Compound & System & Functional & Remark & Result \\
\hline
acetic acid adsorbed on bare monoclinic HfO2(-111) & coverage 0.76 per nm², intact & r2SCAN+rVV10 & at best metastable, as a reacted form is lower in r2SCAN+rVV10 & shortest O-Hf bond length between adsorbate and surface 2.10 Å; shortest C-O bond length between adsorbate and surface 1.40 Å; largest change in d(C–O) from the free to the adsorbed molecule 0.198 Å; largest change in C–C bond distance upon adsorption 0.011 Å; largest change in d(C–H) from the free to the adsorbed molecule 0.006 Å \\
one extra H2O molecule (intact or dissociated into two OH groups) in amorphous In-Ga-Zn-O (In:Ga:Zn = 1:2:1) & - & r²SCAN & a learned potential made the glass; not checked against measurements, and a related check on crystals missed & standard deviation over sites beside voids of the energy as two hydroxyls less that as the whole molecule 0.24 eV \\
gaseous SH⁻ & singlet, anion of: sulfanyl radical & ωB97X-D3(BJ) & - & r(S-H) 1.344 Å \\
Si0.5Ge0.5(100)-(2×1):H surface with one H bonded to each dimer atom & recoil ejection of GeH from the surface, kick 25° from the outward normal at a random open azimuth to the group GeH as a whole, which has 2 Ge-Ge and 1 Ge-Si bonds to the surface and whose Ge lies 1.45 Å below the highest atom, 1.22 nm² cell at 0 K & r2SCAN molecular dynamics & not checked against measurements & estimated asymptotic outward kinetic energy of GeH for an initial recoil energy of 8.49 eV 0.45 eV; estimated asymptotic outward kinetic energy of GeH for an initial recoil energy of 9.638 eV 1.52 eV \\